Simulation summary

[r²SCAN] Cu2TiAl [Fm-3m]: width of the spectral range with hyperbolic behavior = 0.00 eV, C* value in CIELAB colour space = 7, L* value = 68.4, a* = 6, CIE b* = 4, lowest plasma energy ħω_p over all polarisations = 4.84 eV
[r²SCAN] C14 Laves phase ScTc2 [#194]: width of the spectral range with hyperbolic behavior = 0.00 eV, C* value in CIELAB colour space = 5, L* value = 83.7, a* = 2, CIE b* = 5, lowest plasma energy ħω_p over all polarisations = 4.33 eV
[r²SCAN] TaNb2Au [P42/mmc]: width of the spectral range with hyperbolic behavior = 0.00 eV, C* value in CIELAB colour space = 0.5, L* value = 84, a* = 0.00, CIE b* = 1, lowest plasma energy ħω_p over all polarisations = 3.64 eV
[r2SCAN+rVV10] Zr2ZnAl3 [P63/mmc]: width of the spectral range with hyperbolic behavior = 0.00 eV, C* value in CIELAB colour space = 1, L* value = 78, a* = 0.00, CIE b* = 1, lowest plasma energy ħω_p over all polarisations = 2.56 eV
[r²SCAN] Fe5Co4 [#139]: width of the spectral range with hyperbolic behavior = 0.00 eV, C* value in CIELAB colour space = 2, L* value = 77, a* = 1, CIE b* = 2, lowest plasma energy ħω_p over all polarisations = 6.75 eV
[r2SCAN+rVV10] Ti2NbPd [#123]: width of the spectral range with hyperbolic behavior = 0.00 eV, C* value in CIELAB colour space = 10, L* value = 82.6, a* = -1, CIE b* = 10, lowest plasma energy ħω_p over all polarisations = 4.01 eV
[r²SCAN] TmCoSi2 [#63]: width of the spectral range with hyperbolic behavior = 0.00 eV, C* value in CIELAB colour space = 3, L* value = 69, a* = 3, CIE b* = 0.0, lowest plasma energy ħω_p over all polarisations = 2.84 eV
[r²SCAN] Zr4CuO2 [#63]: width of the spectral range with hyperbolic behavior = 0.00 eV, C* value in CIELAB colour space = 3, L* value = 78.9, a* = -1, CIE b* = 3, lowest plasma energy ħω_p over all polarisations = 2.74 eV
[r²SCAN] B2 LaIn: width of the spectral range with hyperbolic behavior = 0.00 eV, C* value in CIELAB colour space = 6, L* value = 82.4, a* = -5, CIE b* = 2, lowest plasma energy ħω_p over all polarisations = 3.19 eV
[r²SCAN] cubic zirconium(IV) carbide: width of the spectral range with hyperbolic behavior = 0.00 eV, C* value in CIELAB colour space = 5, L* value = 72, a* = 1, CIE b* = 5, lowest plasma energy ħω_p over all polarisations = 3.25 eV
[r²SCAN] Hf5Ge3N [#193]: width of the spectral range with hyperbolic behavior = 0.00 eV, C* value in CIELAB colour space = 3, L* value = 74, a* = -2, CIE b* = 1, lowest plasma energy ħω_p over all polarisations = 2.28 eV
[r²SCAN] CaNiRuB2 [#43]: width of the spectral range with hyperbolic behavior = 0.00 eV, C* value in CIELAB colour space = 2, L* value = 76, a* = -1, CIE b* = 2, lowest plasma energy ħω_p over all polarisations = 2.03 eV
[r²SCAN] LiZn3Ga [#11]: width of the spectral range with hyperbolic behavior = 0.00 eV, C* value in CIELAB colour space = 3, L* value = 88.2, a* = -1, CIE b* = -3, lowest plasma energy ħω_p over all polarisations = 6.01 eV
[r2SCAN+rVV10] Bi8Se9 [R-3m]: width of the spectral range with hyperbolic behavior = 0.00 eV, C* value in CIELAB colour space = 9, L* value = 77, a* = -1, CIE b* = -8, fraction of incident solar radiation absorbed by a flat surface = 51 %
[r2SCAN+rVV10] Pd13Ge2 [P-1]: width of the spectral range with hyperbolic behavior = 0.00 eV, C* value in CIELAB colour space = 5, L* value = 83, a* = 1, CIE b* = 5, lowest plasma energy ħω_p over all polarisations = 3.59 eV
[r²SCAN] HfNiBi [#216]: width of the spectral range with hyperbolic behavior = 0.00 eV, C* value in CIELAB colour space = 6, L* value = 71.1, a* = -4, CIE b* = -5, lowest plasma energy ħω_p over all polarisations = 4.41 eV
[r²SCAN] Sc2TaCo3 [#65]: width of the spectral range with hyperbolic behavior = 0.00 eV, C* value in CIELAB colour space = 4, L* value = 75, a* = -1, CIE b* = -4, lowest plasma energy ħω_p over all polarisations = 2.80 eV
[r²SCAN] Fe5Co4Ge [R-3m]: width of the spectral range with hyperbolic behavior = 0.00 eV, C* value in CIELAB colour space = 1, L* value = 79, a* = 0.00, CIE b* = 1, lowest plasma energy ħω_p over all polarisations = 4.68 eV
[r²SCAN] Cu5Ge2 [Cmcm]: width of the spectral range with hyperbolic behavior = 0.00 eV, C* value in CIELAB colour space = 12, L* value = 85.9, a* = 7, CIE b* = 10, lowest plasma energy ħω_p over all polarisations = 5.98 eV
[r²SCAN] Pd5Se [#12]: width of the spectral range with hyperbolic behavior = 0.00 eV, C* value in CIELAB colour space = 4, L* value = 81, a* = 1, CIE b* = 4, lowest plasma energy ħω_p over all polarisations = 3.59 eV
[r2SCAN+rVV10] CrPt5 [Cmmm]: width of the spectral range with hyperbolic behavior = 0.00 eV, C* value in CIELAB colour space = 4, L* value = 87, a* = -1, CIE b* = 4, lowest plasma energy ħω_p over all polarisations = 2.99 eV
[r2SCAN+rVV10] InSb2Se3 [#164]: width of the spectral range with hyperbolic behavior = 0.00 eV, C* value in CIELAB colour space = 6, L* value = 72, a* = 4, CIE b* = -4, fraction of incident solar radiation absorbed by a flat surface = 55 %
[r²SCAN] PrPtSb [#186]: width of the spectral range with hyperbolic behavior = 0.00 eV, C* value in CIELAB colour space = 9, L* value = 74, a* = 2, CIE b* = 8, lowest plasma energy ħω_p over all polarisations = 1.62 eV
[r²SCAN] TmTa2Fe9 [#166]: width of the spectral range with hyperbolic behavior = 0.00 eV, C* value in CIELAB colour space = 2, L* value = 81, a* = -1, CIE b* = 2, lowest plasma energy ħω_p over all polarisations = 2.32 eV